First-principles data

r2SCAN run on CrGa5Mn4Li5Te15 in Cm finished: V/N = 30.3 Å^3/atom
r2SCAN run on LuIrGe in Pnma finished: compression modulus = 157 GPa
HSE06 run on PbSr3S4 in I4/mmm, carriers: both finished: hole Fermi surface complexity factor (HSE06) = 5.8, assured hole Fermi surface complexity factor (HSE06) = 5.8, minimum vertical separation between the two highest valence bands near the VBM (HSE06) = 1.32 eV
HSE06 run on BaPdS2 in Cmcm finished: theoretical E_g = 1.19 eV
DD-r2SCANH with spin-orbit coupling run on ZnB4Se3 in P-43m finished: smallest vertical gap relative to the band gap E_g, both from DD-r2SCANH = 0.10 eV
r2SCAN run on Ti3MoC3 in Cmcm finished: intraband plasma energy at the r2SCAN level = 2.98 eV, ρ(300 K) for 8 nm × 8 nm wire from r2SCAN = 48.9 μΩ cm, phonon contribution to the electrical resistivity at 77 K (Ziman formula) = 3.85 μΩ cm, r2SCAN Drude scattering time τ at 300 K = 13.8 fs, r2SCAN phonon-limited TCR at 300 K = 0.446 % per K, resistivity ratio of the least conductive to the most conductive direction at the r2SCAN level = 1.53
r2SCAN0 run on W3La2O12 in Ia-3d finished: theoretical minimum direct band gap = 7.47 eV, crystal density = 4.58 g/cm³, E_hull (compound itself excluded from the hull) = 75 meV atom⁻¹; vs experiment: W3La2O12 (C2/c): density 6570 kg/m³
r2SCAN+U run on cryolite-type MnNa3F6 finished: crystal density = 3.19 g/cm³, E_hull (compound itself excluded from the hull) = -1 meV atom⁻¹